First-principles data

formula; symmetry; theory; lattice constant a [Å]; lattice constant c [Å]; density [g/cm³]; mean distance to the nearest neighbour [Å]; shortest distance from Zr to its first shell of neighbours [Å]; longest distance from Zr to its first shell of neighbours [Å]
ZrNbN2; P4/mmm; PBEsol; 3.157; 4.463; 7.921; 2.232; 2.232; 2.232